First-principles data

Mg2Sc2Ag3Zn intermetallic [P-4m2] / PET-MAD-S 1.6 (machine-learned potential) / shear modulus (Hill average): 27.19 GPa / Young's modulus (Hill average): 71.78 GPa / elastic constant C11: 114.9 GPa / elastic constant C12: 25.70 GPa / elastic constant C13: 58.17 GPa / elastic constant C33: 84.76 GPa
scandium copper silicide Sc3Cu4Si2 [P-62m] / HSE06 / density of states within about 0.2 eV of the Fermi level: 0.374 states/eV per atom
delafossite AgAlO2 [R-3m], Ta_Ag, 1 in 7 / r2SCAN (remark: doubtful: differences from other cells or methods may come from unequal k-meshes, smearings or other settings) / largest spin moment on one atom: 0.657 μB
TiIr8 intermetallic [I4/mmm], (110) surface, 5.7 Å film / LDA / work function: 4.98 eV